{"formula": "GaPdMn2N", "sg": "P4/mmm", "xc": "PET-OMat-S (machine-learned potential)", "remark": "not the ground state", "lowest zone-center optical phonon frequency (negative if imaginary) [cm^-1]": 94.84}
{"formula": "Ti7Co", "sg": "Im-3m", "xc": "PET-OMat-S (machine-learned potential)", "mean atomic volume [Å^3/atom]": 16.0}
{"formula": "Cd4ZnSeTe4", "sg": "I-4m2", "xc": "Stillinger-Weber (force field)", "elastic stiffness constant C44 [GPa]": 24.20, "Hill-averaged Poisson ratio": 0.300, "aggregate compressional wave velocity VP [km/s]": 3.595, "polycrystalline shear wave velocity [km/s]": 1.922, "elastic Debye temperature θD [K]": 202.4}
{"formula": "ε-plutonium", "xc": "HISS", "remark": "not the ground state", "theoretical energy band gap [eV]": 0.00, "observed": "band gap = 0 eV (ε, bcc, metallic, no gap)"}
{"formula": "V5Cr3", "sg": "P4/mmm", "case": "+2% uniaxial strain along [110]", "xc": "DFT (PBEsol)", "remark": "doubtful: two programs disagree under PBEsol", "589 nm reflectivity [%]": 60.53, "n at 589 nm": 4.035, "k (589 nm)": 3.942, "n at 193 nm": 0.676, "k (193 nm)": 2.293}
{"formula": "Li2CuSbS4", "sg": "Pc", "xc": "LC-ωPBE", "theoretical energy band gap [eV]": 7.19}
{"formula": "Sr3CdV4O12", "sg": "P4/mmm", "xc": "PBE+U", "largest local spin magnetic moment μ_spin [μB]": 0.960}
{"formula": "Cd2GeSiAs4", "sg": "I-42m", "xc": "MS0", "theoretical energy band gap [eV]": 0.00}
{"formula": "Co2In", "sg": "P63/mmc", "xc": "DFT (PBEsol)", "remark": "doubtful: the cell is unstable against strain in DFT", "elastic stiffness constant C11 [GPa]": 141.4, "elastic stiffness constant C12 [GPa]": 249.1, "elastic stiffness constant C13 [GPa]": 66.99, "elastic stiffness constant C33 [GPa]": 337.4, "elastic stiffness constant C44 [GPa]": 6.28}
{"formula": "NaSbS2", "sg": "C2/c", "xc": "MACE-MPA-0 (machine-learned potential)", "compression modulus [GPa]": 22}
{"formula": "Sc10MnRu", "sg": "P-1", "xc": "HSE06 hybrid DFT", "remark": "doubtful: the average over energy may be far from the value at the Fermi level itself, and can even change the other way", "density of states N(E) averaged over approximately EF ± 0.4 eV [states/eV per atom]": 0.794}
{"formula": "CaB2Se4", "sg": "I4/m", "xc": "r2SCAN meta-GGA", "harmonic mean of the directional hole effective masses [m₀]": 0.756}
{"formula": "CoAgCu3", "sg": "R3m", "case": "-1% biaxial strain in the (0001) plane", "xc": "DFT (PBEsol)", "theoretical energy band gap [eV]": 0.00}
{"formula": "niobium dioxide", "sg": "I41/amd", "xc": "DFT-LDA", "density of states N(E) averaged over approximately EF ± 0.2 eV [states/eV per atom]": 0.251}
{"formula": "SrMgSn2O6", "sg": "R3", "case": "on the lattice of MgCdSn2O6", "xc": "DFT (PBEsol)", "CBM effective mass [m₀]": 0.31}
{"formula": "MoPt12", "sg": "Im-3", "xc": "DFT (PBEsol)", "formation energy [eV atom⁻¹]": -0.04}